Calculated properties

When Rb3PuO4 (P2/c) is calculated with r2SCAN shifted to the HSE06 gap, the direct absorption onset at α = 1 μm⁻¹ is 2.87 eV, the theoretical onset–gap separation (E_onset − E_gap) is 0.08 eV, the direct absorption onset at α = 10 μm⁻¹ is 4.64 eV, the α at 589 nm (direct transitions only) is 0.00 per μm and the ideal PCE at 0.5 μm absorber thickness (direct transitions only) is 5.1 %. When Mg2ZnTeO6 (R3) is calculated with r2SCAN shifted to the HSE06 gap, the direct absorption onset at α = 1 μm⁻¹ is 4.59 eV, the theoretical onset–gap separation (E_onset − E_gap) is 0.42 eV, the direct absorption onset at α = 10 μm⁻¹ is 5.24 eV, the α at 589 nm (direct transitions only) is 0.00 per μm and the ideal PCE at 0.5 μm absorber thickness (direct transitions only) is 0.0 %. We ran r2SCAN shifted to the HSE06 gap on monoclinic Gd2Mo3O12 and found that its direct absorption onset at α = 1 μm⁻¹ is 4.83 eV, its theoretical onset–gap separation (E_onset − E_gap) is 0.13 eV, its direct absorption onset at α = 10 μm⁻¹ is 4.98 eV, its α at 589 nm (direct transitions only) is 0.00 per μm and its ideal PCE at 0.5 μm absorber thickness (direct transitions only) is 0.0 %. We ran r2SCAN shifted to the HSE06 gap on RbO3 (P21/c) and found that its direct absorption onset at α = 1 μm⁻¹ is 3.38 eV, its theoretical onset–gap separation (E_onset − E_gap) is 0.11 eV, its direct absorption onset at α = 10 μm⁻¹ is 3.42 eV, its α at 589 nm (direct transitions only) is 0.00 per μm and its ideal PCE at 0.5 μm absorber thickness (direct transitions only) is 0.8 %. When EuLuF5 (C2/c) is calculated with r2SCAN shifted to the HSE06 gap, the direct absorption onset at α = 1 μm⁻¹ is 4.17 eV, the theoretical onset–gap separation (E_onset − E_gap) is 0.55 eV, the direct absorption onset at α = 10 μm⁻¹ is 5.16 eV, the α at 589 nm (direct transitions only) is 0.00 per μm and the ideal PCE at 0.5 μm absorber thickness (direct transitions only) is 0.0 %. When RuXeF7 (P21/c) is calculated with r2SCAN+rVV10 shifted to the HSE06 gap, the direct absorption onset at α = 1 μm⁻¹ is 3.59 eV, the theoretical onset–gap separation (E_onset − E_gap) is 0.00 eV, the direct absorption onset at α = 10 μm⁻¹ is 4.58 eV, the α at 589 nm (direct transitions only) is 0.00 per μm and the ideal PCE at 0.5 μm absorber thickness (direct transitions only) is 0.7 %. When C5H12AlN (P21/c) is calculated with r2SCAN+rVV10 shifted to the HSE06 gap, the direct absorption onset at α = 1 μm⁻¹ is 6.60 eV, the theoretical onset–gap separation (E_onset − E_gap) is 0.28 eV, the direct absorption onset at α = 10 μm⁻¹ is 7.14 eV, the α at 589 nm (direct transitions only) is 0.00 per μm and the ideal PCE at 0.5 μm absorber thickness (direct transitions only) is 0.0 %. We ran r2SCAN+rVV10 shifted to the HSE06 gap on TlAgCu2Br4 (I222) and found that its direct absorption onset at α = 1 μm⁻¹ is 3.78 eV, its theoretical onset–gap separation (E_onset − E_gap) is 0.46 eV, its direct absorption onset at α = 10 μm⁻¹ is 3.99 eV, its α at 589 nm (direct transitions only) is 0.00 per μm and its ideal PCE at 0.5 μm absorber thickness (direct transitions only) is 0.3 %. We ran r2SCAN+rVV10 shifted to the HSE06 gap on K2PmDyS4 (P2/m) (remark: 4f levels left out) and found that its direct absorption onset at α = 1 μm⁻¹ is 3.69 eV, its theoretical onset–gap separation (E_onset − E_gap) is 0.55 eV, its direct absorption onset at α = 10 μm⁻¹ is 3.84 eV, its α at 589 nm (direct transitions only) is 0.00 per μm and its ideal PCE at 0.5 μm absorber thickness (direct transitions only) is 0.7 %. We ran r2SCAN shifted to the HSE06 gap on MgGe2O5 (P-1) and found that its direct absorption onset at α = 1 μm⁻¹ is 5.06 eV, its theoretical onset–gap separation (E_onset − E_gap) is 0.40 eV, its direct absorption onset at α = 10 μm⁻¹ is 5.97 eV, its α at 589 nm (direct transitions only) is 0.00 per μm and its ideal PCE at 0.5 μm absorber thickness (direct transitions only) is 0.0 %. We ran r2SCAN+rVV10 shifted to the HSE06 gap on C10H12N2O4S (P-1) and found that its direct absorption onset at α = 1 μm⁻¹ is 3.64 eV, its theoretical onset–gap separation (E_onset − E_gap) is 0.10 eV, its direct absorption onset at α = 10 μm⁻¹ is 3.77 eV, its α at 589 nm (direct transitions only) is 0.00 per μm and its ideal PCE at 0.5 μm absorber thickness (direct transitions only) is 0.7 %. When Pr2NF3 (C2/m) is calculated with r2SCAN shifted to the HSE06 gap (remark: 4f levels left out), the direct absorption onset at α = 1 μm⁻¹ is 4.58 eV, the theoretical onset–gap separation (E_onset − E_gap) is 0.62 eV, the direct absorption onset at α = 10 μm⁻¹ is 4.84 eV, the α at 589 nm (direct transitions only) is 0.00 per μm and the ideal PCE at 0.5 μm absorber thickness (direct transitions only) is 0.0 %. We ran r2SCAN+U shifted to the HSE06 gap on PbZnCoF6 (P-31c) and found that its direct absorption onset at α = 1 μm⁻¹ is 5.42 eV, its theoretical onset–gap separation (E_onset − E_gap) is 0.61 eV, its direct absorption onset at α = 10 μm⁻¹ is 6.27 eV, its α at 589 nm (direct transitions only) is 0.00 per μm and its ideal PCE at 0.5 μm absorber thickness (direct transitions only) is 0.0 %. When Sr3Ti2O5F4 (I4/mmm) is calculated with r2SCAN shifted to the HSE06 gap, the direct absorption onset at α = 1 μm⁻¹ is 3.79 eV, the theoretical onset–gap separation (E_onset − E_gap) is 0.70 eV, the direct absorption onset at α = 10 μm⁻¹ is 4.66 eV, the α at 589 nm (direct transitions only) is 0.00 per μm and the ideal PCE at 0.5 μm absorber thickness (direct transitions only) is 0.2 %. We ran r2SCAN shifted to the HSE06 gap on K2La2O(BO3)2 (P21/c) and found that its direct absorption onset at α = 1 μm⁻¹ is 6.22 eV, its theoretical onset–gap separation (E_onset − E_gap) is 0.35 eV, its direct absorption onset at α = 10 μm⁻¹ is 6.55 eV, its α at 589 nm (direct transitions only) is 0.00 per μm and its ideal PCE at 0.5 μm absorber thickness (direct transitions only) is 0.0 %. When Ni3MoO4(TeO3)2 (P212121) is calculated with r2SCAN+U shifted to the HSE06 gap, the direct absorption onset at α = 1 μm⁻¹ is 4.03 eV, the theoretical onset–gap separation (E_onset − E_gap) is 0.04 eV, the direct absorption onset at α = 10 μm⁻¹ is 4.33 eV, the α at 589 nm (direct transitions only) is 0.00 per μm and the ideal PCE at 0.5 μm absorber thickness (direct transitions only) is 0.0 %.